Simulation summary

- amorphous SiO2 with 4.1 F per nm², ligand transfer F* + Ga(CH3)3 → CH3* + GaF(CH3)2, which hands CH3 to a top Si atom (originally bonded to 3 O and 1 F), 1.45 nm² cell: transition-state theory on r2SCAN+rVV10 (remark: this method missed its lab check on barriers; one patch of a glass that a learned potential made; the surface is metastable, as it has a lower form) base-10 logarithm of the forward rate per unoccupied site in s⁻¹, from the gas at 1 Torr, 150 °C -10.5, base-10 logarithm of the forward rate per unoccupied site in s⁻¹, from the gas at 1 Torr, 250 °C -8.7, base-10 logarithm of the forward rate per unoccupied site in s⁻¹, from the gas at 1 Torr, 350 °C -7.5, log10 of the rate coefficient in s⁻¹ for crossing the activation barrier from the adsorbed state, 150 °C -5.5, log10 of the rate coefficient in s⁻¹ for crossing the activation barrier from the adsorbed state, 250 °C -2.5, log10 of the rate coefficient in s⁻¹ for crossing the activation barrier from the adsorbed state, 350 °C -0.4